DFT results

formula; symmetry; functional; mean nearest-neighbour (NN) distance of fluorine for a coordination number of 2 [angstrom]
KAg3Cl5F; Amm2; r²SCAN; 2.278